Computed values

Formula  Space group  Case  Method  Remark  Result
V_S–P_S vacancy–substitution complex, coplanar, in isolated monolayer 2H-MoS2  -  -  dielectric-dependent range-separated hybrid r2SCAN  a charge is only barely stable; such values missed their lab check  donor level (+/0) above E_v 0.12 eV; donor level (+/0) below E_c 2.63 eV; (+1/0) charge transition level relative to the vacuum level -6.54 eV
substitutionally doped 2H-MoS2 (P63/mmc, Cl on S, site fraction 6.25%, N_Cl = 2.3×10²¹ cm⁻³)  -  bulk van der Waals crystal, ordered neutral dopants, lattice fixed at undoped-host r2SCAN+rVV10 values, 3m site, without spin-orbit coupling  HSE06 on r2SCAN+rVV10 geometries  this method missed its lab check; another form is close in energy, and other methods may prefer it  theoretical carrier-induced bandgap shift at matched electron density (undoped host, uniform neutralising background) -0.022 eV; optical mass of the pristine host at the same free-electron density with compensating jellium 0.768 m_e; bare plasma energy of the jellium-doped host at the same electron density 2.03 eV
GaAs  -  Ga(As)-H(i), charge 0, spin 1/2, about Cs symmetry, nucleus: As with 4 Ga at 2.43 to 2.46 Å, 3.87 Å from the atom with the most spin  PBEsol on HSE06 geometries  -  eQV_zz/h at the ⁷⁵As nucleus 15.5 MHz; net spin within the atom's Voronoi cell 0.055 electrons
GaN  -  Ca(Ga)-Mg(Ga), lowest-energy structure taken separately for each charge  r2SCAN meta-GGA  the pair may not be bound; not checked against measurements  relaxation volume of the defect with charge -2, electron chemical potential at the VBM 14.3 Å3; relaxation volume ΔV_rel of the -2 charge state, Fermi energy at the conduction band edge 2.9 Å3; biaxial strain coefficient of the formation energy ((001) plane, tensile strain positive) in charge state -2, Fermi energy at the valence-band maximum -273 meV/%; dE_f/dε for uniaxial stress ∥ [100] (ε > 0 in tension, q = -2, E_F = E_VBM, min. over orientations) -93 meV/%; maximum strain derivative of the defect formation energy over orientations, uniaxial tension along [100], charge state -2, Fermi level at the VBM -92 meV/%
amorphous In-Ga-O with In:Ga = 1:5  -  O atom (bonded to 3 Ga; 2.84 Å from the defect) at an O vacancy holding one H (charge +1; as H on metal; the missing O was bonded to 1 In and 2 Ga; nearest metals Ga at 1.9 Å, Ga at 2.1 Å, In at 2.2 Å, Ga at 3.6 Å and Ga at 3.6 Å)  LAK on r2SCAN geometries  such values missed their lab check; a learned potential made the glass  C_Q (e²qQ/h) of ¹⁷O 6.26 MHz
amorphous InGaZnO4 with 6.9 OH per nm²  -  band of the bend of OH bonded to Ga and In (mixed with the Si-O stretch of O bonded to Ga and Si; one mode per cell) at the reacting site after the step O-H* + O-SiH3* → (O)2SiH2* + H2 (earlier: SiH3(NiPr2) binds at O-H and loses NiPr2 as HNiPr2), 1.2 nm² cell  DFT (PBEsol)  not checked against measurements; one small patch, and a learned potential made the glass; the product may have lower forms  infrared intensity per cell for polarization perpendicular to the surface 25 km/mol
amorphous Ga-Zn-O with Ga:Zn = 5:1  -  O atom (bonded to 3 Ga; 2.43 Å from the defect) at an O vacancy holding one H (charge +1; as H on metal; the missing O was bonded to 3 Ga; nearest metals Ga at 1.8 Å, Ga at 1.8 Å, Ga at 2.0 Å, Zn at 2.9 Å and Ga at 3.0 Å)  r2SCAN meta-GGA  such values missed their lab check; a learned potential made the glass  C_Q (e²qQ/h) of ¹⁷O 4.60 MHz; electric-field-gradient (EFG) asymmetry η 0.37
tetragonal BaTiO3  P4mm  C on O's site, on the 2c site with 2 Ti neighbours at a mean 1.99 Å, with the pure elements as reservoirs  HSE06 hybrid DFT  the perfect host is probably unstable at 0 K; not checked against measurements  formation energy in the +4 charge state with the Fermi level at the valence band maximum -2.27 eV; formation energy in the -2 charge state with the Fermi level at the valence band maximum 13.25 eV
α-cristobalite SiO2(101) with 4.9 single silanols per nm²  -  band of the O-H stretch of weakly hydrogen-bonded OH bonded to Si (the highest in wavenumber of 3 such; one mode per cell) at the reacting site after the step O-H* + HfI4 → O-HfI3* + HI, 1.6 nm² cell  DFT (PBEsol)  not checked against measurements; the product may have lower forms; rough, from few k-points  infrared band strength per cell, summed over the two in-plane axes 450 km/mol
a free-standing (001) film of 4 cation layers cut from polar orthorhombic (Pca21) Hf0.5Zr0.5O2  -  polar axis c, Hf and Zr in alternate planes, 1×2 cell, with 1 × (O²⁻ added on the positive face and O²⁻ taken off on the negative face) per 53 Å² cell  r2SCAN on r2SCAN+rVV10 geometries  not checked against measurements; it may have no barrier to the lower form; only metastable  vacuum level step across the film (positive-polarization side minus negative-polarization side) -0.27 eV
intermediate in the aqueous cleavage of the Si-N bond of Si(NHSiH3)(NH2)2-NHSiH3 (a cluster model of silicon nitride) by HO2⁻ (keeping its O-O bond)  -  3 further explicit waters, etchant at 1 mol/L, associative path; at this point: adduct  ωB97M-V/SMD//B3LYP-D4  -  Si-N WBO (bond to leaving group) 0.68; IAO charge on the central Si atom 1.68 e; IAO atomic charge on the departing N atom -1.15 e; Wiberg bond index of the newly formed Si–O bond 0.43
the aqueous cleavage of the Sc-N bond of ScCl2(H2O)-NHSc(OH)2(H2O) (a cluster model of ScN) by H2O2 (keeping its O-O bond)  -  3 further explicit waters, etchant at 1 mol/L, a path on which the metal first binds the new group  PBE0-D3(BJ)/SMD//B3LYP-D4  this method missed its lab check; rough, as its top isn't a saddle; the metal has fewer neighbors than in many solids, so may react far more easily than its film; the metal may hold too few waters; ωB97M-V's barriers on metals are below measured ones; forms with a further bridge, which can be much lower, were left out  overall free-energy barrier ΔG‡ (25 °C, largest climb from the reactants or any earlier minimum) 55.8 kJ/mol; log10 of the pseudo-first-order Eyring rate constant per bond in s⁻¹ at 25 °C and 1 mol/L etchant 3.0
amorphous In-Ga-Zn-O (In:Ga:Zn = 1:3:6)  -  Ga atom (bonded to 4 O; 3.40 Å from the defect) at an O vacancy holding one H (charge -1; as H on metal; the missing O was bonded to 2 Ga and 2 Zn; nearest metals Zn at 1.8 Å, Zn at 2.2 Å, Ga at 2.7 Å, Ga at 3.1 Å and Ga at 3.4 Å)  r2SCAN meta-GGA  not checked against measurements; a learned potential made the glass; it may ionize in a larger cell; metals trap two of the electrons, and in HSE06 such forms are almost never as stable as charge +1; without the cell's charged background, about 0.2 eV higher per unit of positive charge; with the core hole its sign may differ  ΔE_B(Ga 1s, initial state) with respect to the pristine-film Ga average 0.08 eV; Ga 1s binding energy shift in the initial-state approximation, relative to the same atom without the defect -0.09 eV
model 3 of the SiO2/Si(001) interface  -  O atom (bonded to 2 Si at 1.61 to 1.62 Å with an angle of 155°; 4.1 Å from the defect's centre; 0.3 Å into the amorphous SiO2 from the interface) at a Si vacancy with added 3 H (charge 0; spin moment 1 μB; 3.3 Å into the Si from the interface) in a stack  PBEsol ΔSCF on HSE06 geometries  atoms' shifts narrowly missed their lab check; one small model of the interface; the mean of any spin-split line  O 1s core-level shift (CLS) referenced to the same atom in the defect-free cell 0.02 eV
one chlorine atom introduced into the amorphous Mo2C structure  -  single cell, most stable site, neighbours Mo 2.34, 2.38, 2.38, 2.45, 2.95 Å  r2SCAN meta-GGA  a most stable site has a host atom moved to another place, and a lower one may have been missed; a learned potential made the glass  ν_min of the three Cl modes (host fixed) 252 1/cm; second-highest of the three vibrational frequencies of Cl in the frozen host 281 1/cm; wavenumber of the highest of three localised chlorine modes in a rigid host 420 1/cm
amorphous In-Zn-O with In:Zn = 1:1  -  In atom (neighbours O at 2.07, 2.15, 2.22 and 2.23 Å; nearest metal Zn at 3.12 Å; 2.8 Å from the defect) with the most spin in its sphere at an O vacancy holding one H (charge 0; as H on metal; the missing O was bonded to 3 In; nearest metals In at 2.0 Å, In at 2.3 Å, Zn at 2.8 Å, In at 2.8 Å and Zn at 3.2 Å)  r2SCAN meta-GGA  not checked against measurements; a learned potential made the glass; it may ionize in a larger cell; this method's Ga and In couplings were 30 to 70% too small in two measured radicals; the isotropic part lacks core polarization; this form is never the stable one in HSE06  isotropic hyperfine constant A_iso of ¹¹⁵In 2890 MHz; A_min(¹¹⁵In) (hyperfine principal value of smallest magnitude) 2829 MHz; ¹¹⁵In HFCC (intermediate-magnitude principal component) 2836 MHz; largest-magnitude principal value of the ¹¹⁵In hyperfine tensor 3007 MHz
one iridium atom incorporated on the rhodium sublattice of RhAl at 2.3 Å below the Al/Rh-terminated (110) face  -  -  r2SCAN+rVV10 on rescaled rev-vdW-DF2 geometries  the same calculation in rev-vdW-DF2 missed its lab check on pure metals; reference state: run without spin, though it may be magnetic  segregation energy relative to the equivalent site 4.3 Å below the surface (negative if this site is favored) 0.05 eV
TiF adsorbed on Al-terminated γ-TiAl(110) precovered with 17.5 Al per nm²  -  slab area 1.37 × 10⁻¹⁴ cm² per cell  r2SCAN+rVV10//rev-vdW-DF2  the same calculation in rev-vdW-DF2 missed its lab check on clean surfaces; the slab's lower magnetic state isn't used  E_form (ref. Ti(s), HF(g), H2(g)) -1.83 eV
NbSi2  P6_222  C40-type structure, fully relaxed shear deformation in the (0001)[01-10] system  r2SCAN meta-GGA  this method missed its lab check  theoretical strength in shear τ_th (first local maximum of the Cauchy stress) 23.0 GPa; normalized ideal shear strength τ_max/G 0.158
SiH2Cl2/Mo3Si(110) (Si termination, N(CH3)2 precoverage 3.7 nm⁻²)  -  slab area 1.35 × 10⁻¹⁴ cm² per cell  optB88-vdW//rev-vdW-DF2  the same calculation in rev-vdW-DF2 missed its lab check on clean surfaces; the layer rearranges into a higher form than its reference, and a lower one may exist; the search may have missed a lower arrangement of the layer  adsorption energy (negative values indicate binding) -1.26 eV
amorphous In-Ga-O with In:Ga = 1:1  -  O atom (bonded to 1 In and 2 Ga; 3.60 Å from the defect) at interstitial H (charge -1; as H on metal; nearest metals In at 1.8 Å, Ga at 2.9 Å, Ga at 3.0 Å, Ga at 3.2 Å and Ga at 3.3 Å)  r2SCAN meta-GGA  such values missed their lab check; a learned potential made the glass; usually not the lowest form at this charge  C_Q (e²qQ/h) of ¹⁷O 5.51 MHz; electric-field-gradient (EFG) asymmetry η 0.28
reaction Ir(C2H4)2(Cp)* → Ir(cyclo[CCHCHCHCH])(C2H4)2* + H* on Ir(211) precovered with 1.6 (Cp) per nm²  -  slab area 1.82 × 10⁻¹⁴ cm² per cell  harmonic transition-state theory on RPBE//rev-vdW-DF2  may be too fast, as any rise to the separated fragments isn't counted  log₁₀ of the reaction probability per gas-surface collision at 300 °C, without blocking by the layer -16.7
a bilayer of ZrSSe (S-Zr-Se from the bottom) on PtSe2 in AbC BcA stacking  -  sites lettered from the bottom, anions in capitals, strained to a common lattice  rev-vdW-DF2 with spin-orbit coupling  not checked against measurements  valence-band maximum (VBM) at Γ vs. vacuum above the slab -5.780 eV; proportion of the valence-band-edge state localised in layer 1 from the bottom 92 %; proportion of the valence-band-edge state localised in layer 2 from the bottom 8 %; conduction band minimum at M relative to the top vacuum level -5.379 eV; wavefunction weight on layer 1 from the bottom at the conduction band edge E_c 2 %; wavefunction weight on layer 2 from the bottom at the conduction band edge E_c 98 %
amorphous In-Zn-O with In:Zn = 1:2  -  O atom (neighbours Zn at 1.97 Å (which has 4 O), Zn at 2.03 Å (4 O), In at 2.05 Å (4 O), Zn at 2.05 Å (4 O)), no defects, quench #5, broadening = 1 eV, energy calibrated to expt. ZnO peak  r2SCAN with a full core hole  such values missed their lab check; a learned potential made the glass  O K-edge XANES onset energy at σ = 0.25 Mb 531.49 eV; O K-edge XAS intensity-weighted average energy (IWAE, 528–548 eV) 538.43 eV; oxygen K-edge absorption peak energy (1st of 2 peaks) 534.5 eV; O K-edge absorption peak energy (2nd of 2 peaks) 537.5 eV
amorphous In-Ga-Zn-O (In:Ga:Zn = 3:1:1)  -  In atom (bonded to 4 O; to 5 O without the defect; 2.50 Å from the defect) at an O vacancy holding one H (charge +1; as H on metal; the missing O was bonded to 2 In and 2 Zn; nearest metals Zn at 1.9 Å, Zn at 1.9 Å, In at 2.1 Å, In at 2.5 Å and Zn at 3.7 Å)  HSE06 on r2SCAN geometries  such values missed their lab check, which had only other elements; a learned potential made the glass  ¹¹⁵In quadrupolar coupling constant C_Q 302 MHz
antiparallel bilayer of GaSe-type AlSe on HfSe2 sliding from AbC AccA to AbC BaaB stacking  -  site order bottom to top, uppercase = anion, coherently strained layers  r2SCAN+rVV10  not checked against measurements  in-plane lattice parameter a 3.745 Å; in-plane biaxial strain of the HfSe2 layer -0.10 %; biaxial strain of the GaSe-type AlSe layer 0.09 %; change in the electrostatic potential jump, upper minus lower vacuum -66.1 mV; magnitude of ΔP_2D/2 on switching (out-of-plane dipole per unit area) 0.293 pC/m; interlayer binding energy (in AbC AccA stacking) 15.84 meV/Å²
Mo2C  Pbcn  K dissolved, chemical potentials bounded by the elemental phases or spontaneous vacancy formation, competing compounds not considered  r2SCAN meta-GGA  this method missed its lab check  Mo-rich equilibrium activation enthalpy of diffusion via V_Mo, with its most stable site as the zero of energy 4.60 eV; Q (V_Mo mechanism, equilibrium, C-rich, from the most stable site) 4.35 eV
perovskite BaZrO3 with 1 La_Ba and 1 Li_Ba substitutions in 8 formula units  -  lowest-energy ordering sampled, stress-free Pm structure, pseudocubic axes labeled so that a ≤ b ≤ c  PBEsol on r2SCAN+rVV10 geometries  not checked against measurements  ⟨Z*_aa⟩ of O -2.93 e; average O Born charge Z* parallel to b -2.91 e; mean cc component of the Born effective charge tensor of O -2.85 e
clean (101)-oriented anatase-type TiO2 surface  -  surface Ti atom (bonded to 5 O, and to F of the adsorbate; 0.7 Å below the adsorbate-free surface's top heavy atom; one of 2 alike) beside intact adsorbed ClF3, adsorbed at a surface density of 0.86 × 10¹⁴ per cm²  HSE06 ΔSCF on r2SCAN+rVV10 geometries  its lab check passed, but had no case like this; at best metastable, as a reacted form is lower; less sure for a transition metal in a compound  Ti 2p3/2 binding energy shift relative to the substrate peak -0.03 eV
Ti2N  P42/mnm  interstitial Br, most stable site, Br taken from HBr with release of H2  RPBE on rescaled r2SCAN geometries  not checked against measurements  solution energy E_sol excluding zero-point energy 4.75 eV; E_sol incl. r2SCAN ZPE 4.77 eV
the aqueous cleavage of the Hf-O bond of Hf(OH)2F-OHf(OH)3 (a cluster model of HfO2) by H2O2 (keeping its O-O bond)  -  3 further explicit waters, etchant at 1 mol/L, a path on which the metal first binds the new group  ωB97M-V/C-PCM//B3LYP-D4  this method missed its lab check; includes the metal's uptake of water; the metal may hold too few waters; forms with a further bridge, which can be much lower, were left out  Gibbs free energy of the reactant complex relative to the separated reactants at 25 °C -141.3 kJ/mol; G(TS1) − G(separated reactants) for Hf–O formation at 25 °C -115.7 kJ/mol; ΔG of the first intermediate (bond unbroken, new non-aqua ligand on the metal) vs. separated reactants at 25 °C -169.6 kJ/mol; G_rel of the 2nd TS (H transfer, 25 °C, reference: reactants at infinite separation) -167.3 kJ/mol; ΔG of the second intermediate vs. separated reactants (bond intact, new ligand other than H2O on the metal, 25 °C) -186.6 kJ/mol; relative Gibbs energy of the third transition state (hydrogen transfer, 25 °C, separated reactants = 0) -166.1 kJ/mol
amorphous In-Ga-Zn-O (In:Ga:Zn = 1:2:1)  -  Zn atom (bonded to 5 O; 4.00 Å from the defect) at an O vacancy (charge 0; the missing O was bonded to 2 Ga and 2 Zn; nearest metals Ga at 1.3 Å, Zn at 1.8 Å, Zn at 2.0 Å, Ga at 2.4 Å and Ga at 3.2 Å)  HSE06 on r2SCAN geometries  such values missed their lab check; a learned potential made the glass; includes a lasting rearrangement of the glass  electric quadrupole interaction constant C_Q(⁶⁷Zn) 7.9 MHz